DFT results

Task: estimate the DFT-r2SCAN result for K2RbAs in No. 225.
Answer: ρ_calc 2.93 g/cm³, E_compound − E_competing phases 14 meV per atom and E_coh 1.76 eV per atom

Q: What does DFT-r2SCAN give for Bi2TlLiK2 in No. 72?
A: The ρ_calc is 5.66 g/cm³, the E_compound − E_competing phases is -2 meV per atom, the E_coh is 2.11 eV per atom and the density of states at the Fermi level is 0.18 per eV per atom.

Task: estimate the DFT-r2SCAN result for Y2Ga3 in Cmcm.
Answer: ρ_calc 5.81 g/cm³, E_compound − E_competing phases 0 meV per atom, E_coh 4.12 eV per atom and density of states at the Fermi level 0.42 per eV per atom

Q: What does DFT-r2SCAN give for Ga3CoGd2 in No. 191?
A: The ρ_calc is 8.12 g/cm³, the E_coh is 4.10 eV per atom and the density of states at the Fermi level is 0.512 per eV per atom.

Q: What does r²SCAN+U give for Mn4Y2Ba2O11 in No. 65?
A: The ρ_calc is 6.02 g/cm³ and the E_compound − E_competing phases is 16 meV per atom.

Task: estimate the r²SCAN+U result for TcNiNa2O4 in No. 13.
Answer: ρ_calc 5.15 g/cm³ and E_compound − E_competing phases -8 meV per atom

As measured, Mn0.5Zn0.5Fe2O4 (alloy, spinel, Fd-3m) has a density of 5240.5 kg/m³ (powder, nanostructure, X-ray density, nanocrystalline, nominal composition, secondary Fe2O3 phase present, X-ray diffraction).
Q: What does r²SCAN+U give for ZnMnFe4O8 in Cm?
A: The ρ_calc is 5.15 g/cm³ and the E_compound − E_competing phases is 40 meV per atom.

Task: estimate the r²SCAN+rVV10 result for Ag2NaCsTe2 in No. 164.
Answer: ρ_calc 5.73 g/cm³, E_compound − E_competing phases 6 meV per atom and E_coh 2.91 eV per atom

Task: estimate the DFT-r2SCAN result for Fe2KCsS4 in No. 5.
Answer: ρ_calc 3.24 g/cm³, E_compound − E_competing phases 133 meV per atom and E_coh 3.77 eV per atom

Q: What does optB86b-vdW give for CsAgCl2 in Cmcm?
A: The ρ_calc is 4.44 g/cm³ and the E_compound − E_competing phases is -10 meV per atom.

Q: What does r²SCAN+rVV10 give for HgSeS2 in No. 113?
A: The ρ_calc is 4.86 g/cm³, the E_compound − E_competing phases is 170 meV per atom and the E_coh is 2.33 eV per atom.

Q: What does DFT-r2SCAN give for Al2Be2O5 in No. 36?
A: The ρ_calc is 3.00 g/cm³, the E_compound − E_competing phases is 166 meV per atom and the E_coh is 6.23 eV per atom.

Task: estimate the DFT-r2SCAN result for GaRh4Co3 in No. 229.
Answer: ρ_calc 10.39 g/cm³, E_coh 5.04 eV per atom and density of states at the Fermi level 0.57 per eV per atom

Q: What does DFT-r2SCAN give for CsCl-type MoTa?
A: The ρ_calc is 13.83 g/cm³, the E_coh is 6.99 eV per atom and the density of states at the Fermi level is 0.57 per eV per atom.

Task: estimate the DFT-r2SCAN result for AuPt2Ba3As3 in No. 189.
Answer: ρ_calc 8.48 g/cm³, E_coh 4.40 eV per atom and density of states at the Fermi level 0.34 per eV per atom

Q: What does DFT-r2SCAN give for Zn2PdLi3 in No. 123 (NM calculation)?
A: The ρ_calc is 4.48 g/cm³, the E_coh is 2.21 eV per atom and the density of states at the Fermi level is 0.37 per eV per atom.